Calculated properties

[HSE06] rhombohedral GeSb2Te4 (R3m): theoretical widest gap near the Fermi level = 0.422 eV, theoretical gap between filled and empty levels = 0.422 eV
[PET-OMAD-S (machine-learned potential)] hexagonal Sc5Si3 (P6_3/mcm), Ba substitutional on Sc (8-fold site), 1-in-20 replacement: substitution energy = 3.3 eV
[r2SCAN] cubic Br6Cs2Tc(110) slab (Fm-3m), t_film = 11.1 Å: surface energy = 0.1 J/m²
[HSE06] monoclinic CoCu6Ni3 (C2) (remark: doubtful: it includes the strain energy of another functional's geometry): formation energy = 0.0 eV per atom
[GAM] 6H-CSi (P6_3mc), Cu substitutional on Si (site 1 of 3), 1-in-24 replacement (remark: doubtful): net spin moment of the cell = 1.039 μB
[r2SCAN] Sc3ZrO (Cm): density of states within about 0.4 eV of the Fermi level = 1.026 states/eV per atom, shear modulus (Hill average) = 45.81 GPa, Young's modulus (Hill average) = 117.1 GPa, Poisson's ratio (Hill average) = 0.279, longitudinal speed of sound in a polycrystal = 5.967 km/s, transverse speed of sound in a polycrystal = 3.306 km/s
[vdW-DF-cx] cubic AlCoMn2 (F-43m), Zn substitutional on Al, Zn doping level: 12.5% (remark: doubtful: the run may have ended in a false, metastable or unconverged electronic or spin state): net spin moment of the cell = 56.92 μB, largest spin moment on one atom = 3.237 μB
[SG4] tetragonal AgAl2Ti (P4mm), neutral vacant Al site (next to 4 Ag and 8 Al), 32 atoms per supercell: density of states within about 0.4 eV of the Fermi level = 0.568 states/eV per atom